crystal, space group, case, method, work function Φ [eV]
ZrGa2Al3 (001), C2/c, film 11.7 angstroms in thickness, r2SCAN, 4.1
TaPt, -, "film with its surfaces parallel to the (110) planes, film thickness ca. 9 Å, Miller–Bravais indices {11-22} in the underlying hexagonal lattice", PBEsol, 4.5
Sc6RhAs2, P-62m, "(10-10) surface, 19.0 Å film", r2SCAN+SOC, 2.9
Rh2Co5Ni (11-20), R3m, film 3.8 angstroms in thickness, PBEsol, 4.5
BaPtIn3 (100), I4mm, film 4.8 angstroms in thickness, r2SCAN, 3.2
NbRuCo, P63/mmc, "(11-20) surface, 8.4 Å film", HISS, 4.7
TaS2, -, 2D sheet, HSE06, 5.1
Co3Si (001), Cmcm, film 3.6 angstroms in thickness, r2SCAN, 4.6
Pd8As2P (100), C2/m, film 6.7 angstroms in thickness, r2SCAN, 4.8
Ti5AlSb2 (101), I4/mcm, film 9.2 angstroms in thickness, BEEF-vdW, 4.0
IrPt, -, "(001) film, about 8 Å thick", LDA, 5.7
Ti3RhPt2 (110), P4/mmm, film 8.0 angstroms in thickness, PBEsol, 4.4